PBE+D3(BJ) gives CaAl2PbSi [P3m1] a DOS within ~0.2 eV of E_F of 0.255 states/eV per atom.

GGA-PBEsol predicts that the (100) surface of RuIr6 [C2/m] (4.2 Å film) has a DOS within ~0.2 eV of E_F of 1.680 states/eV per atom.

GGA-PBEsol predicts that a (110) thin film of Co (approx. thickness 9 Å, Fe instead of the outermost Co) has a DOS within ~0.2 eV of E_F of 1.075 states/eV per atom, a spin polarisation near the Fermi level of -70.32 % and a maximum spin magnetic moment on a single atom of 2.853 Bohr magnetons.

GGA-PBE predicts that Mg3Au [P6_3/mmc, hexagonal] has a DOS within ~0.2 eV of E_F of 0.309 states/eV per atom.

WC+SOC predicts that hcp Ag(0001) [P6_3/mmc, hexagonal] (t_film = 11.8 Å) has a DOS within ~0.2 eV of E_F of 0.295 states/eV per atom.

LDA predicts that HfZrAs2Br2 [P2/m, monoclinic] has a DOS within ~0.2 eV of E_F of 0.305 states/eV per atom.

GGA-PBE predicts that Ag2CuAl2(001) [C2/m, monoclinic] (t_film = 4.6 Å) (remark: doubtful) has a DOS within ~0.2 eV of E_F of 0.449 states/eV per atom.

PW91 predicts that ε-TaN(10-10) [P-62m, hexagonal] (t_film = 15.1 Å) has a DOS within ~0.2 eV of E_F of 0.356 states/eV per atom.

r2SCAN+rVV10 gives CoRhAl2(110) [P4/mmm, tetragonal] (t_film = 6.2 Å) a DOS within ~0.2 eV of E_F of 0.355 states/eV per atom, a spin polarisation near the Fermi level of -16.07 % and a maximum spin magnetic moment on a single atom of 1.080 Bohr magnetons.

LDA gives Mo [Im-3m, cubic] a DOS within ~0.2 eV of E_F of 0.628 states/eV per atom and an average band velocity magnitude at E_F of 8.052 10⁵ m/s.

GGA-PBEsol gives CoCuAl(110) [F-43m, cubic] (t_film = 3.9 Å) a DOS within ~0.2 eV of E_F of 1.026 states/eV per atom, a spin polarisation near the Fermi level of -50.33 % and a maximum spin magnetic moment on a single atom of 1.108 Bohr magnetons.

GGA-PBE predicts that a (001) thin film of ZrC (approx. thickness 9 Å, Hf instead of the outermost Zr) has a DOS within ~0.2 eV of E_F of 0.158 states/eV per atom.